Calculated properties

Calculations on La8Co3Ir (#8) with DFT-r2SCAN yield a La 5d PDOS at EF (states/eV/La atom) of 0.71, a La 4f PDOS at EF (states/eV/La atom) of 0.067, a Co 3d PDOS at EF (states/eV/Co atom) of 0.23 and an Ir 5d PDOS at EF (states/eV/Ir atom) of 0.10.